Simulation summary

SnSr4N4 (11-2) in No. 14 by DFT (r2SCAN) -> surface energy 0.87 J/m2
Fe4Ge (101) in No. 87 by DFT (r2SCAN) -> surface energy 2.02 J/m2